1. InGaZnO4 quenched into the amorphous state at 270 K ps⁻¹, O atom (bonded to 2 In and 2 Zn at 1.91 to 2.25 Å), defect-free, melt-quenched sample 1: r2SCAN with semicore states (remark: such values missed their lab check; a learned potential made the glass) quadrupole coupling C_Q of ¹⁷O 1.72 MHz
2. bare (0001) face of ruthenium, bis(cyclopentadienyl)ruthenium adsorbed on a full inhibitor layer of butanal (bound by butanal → C4H7O* + ½ H2; 3.8 per nm²), 1.57 nm² supercell: r2SCAN+rVV10 shortest distance from the molecule's H to an inhibitor's O 2.51 Å, height of the precursor's Ru above the undisturbed layer's top heavy atom 2.3 Å, net Bader charge of the adsorbed molecule 0.02 e
3. BN (F-43m), vacancy of B, charge 0, spin 3/2, about Td symmetry, nucleus: B with 4 N at 1.56 Å, 2.97 Å from the atom with the most spin, mean of 6 alike: r2SCAN on HSE06 geometries (remark: in a test radical the isotropic part was over 25% off the all-electron value) isotropic ¹¹B hyperfine coupling a -0.47 MHz, axial ¹¹B hyperfine coupling b (A∥ = a + 2b) 0.35 MHz
4. F on O's site in amorphous In-Ga oxide (In:Ga = 1:5), at an O site originally bonded to Ga at 1.91 Å, Ga at 2.06 Å, Ga at 2.07 Å, In at 2.33 Å: HISS (remark: a learned potential made the glass; not checked against measurements; one site in one model) reaction energy of filling the O vacancy (negative if favourable) (from ½F2, charge 0 when empty and +1 when filled, Fermi level at the conduction band minimum) -4.41 eV, reaction energy of filling the O vacancy (negative if favourable) (from ½F2, charge +2 when empty and +1 when filled, Fermi level at the conduction band minimum) -5.54 eV
5. monoclinic HfO2 (P21/c), C on O's site next to Mg on Hf's site, charge +2, at a 3-fold site of O, C1 symmetry: RPBE at r2SCAN's lattice mean distance from C to 2 O neighbours (for the defect's C) 1.333 Å
6. Mo(110)-(2×1) with 0.5 ML of O in threefold hollow sites, Si atom (in C6H16NSi; bonded to 2 H and N, and to O of the surface) of reacted SiH3(NiPr2) (split into C6H16NSi (on O) and H (on Mo)), areal coverage of 0.89 per square nanometer: r2SCAN ΔSCF on r2SCAN+rVV10 geometries (remark: its lab check passed, but had no case like this; other products may be lower) core-level Si 2p3/2 binding energy (from the Fermi level, calibrated to one measured line) 101.28 eV
7. Si(100)-(2×1), with one H on each dimer atom, reacted ZnMe2 (split into CH3Zn (on Si) and CH3 (on Si)), coverage 0.85 per nm²: r2SCAN on r2SCAN+rVV10 geometries (remark: other products may be lower) shift of the vacuum level by the adsorbate (relative to the adsorbate-free surface) -0.26 eV
8. HfSi2 (hafnium disilicide) (No. 63), vacancy-mediated Si self-diffusion jump, migration path of length 3.41 Å and fractional vector [-0.5, 0.2, 0], initial site Si 4c with closest neighbor Si at 2.58 Å, final site Si 4c with closest neighbor Si at 2.39 Å: PBEsol + a wind-force scattering model (remark: the same calculation in r2SCAN missed its lab check; its sign is often wrong in transition metals) electron-wind coefficient K, the wind's effective charge times the resistivity (negative if pushed along the electron flow) (current along the jump) -52 μΩ cm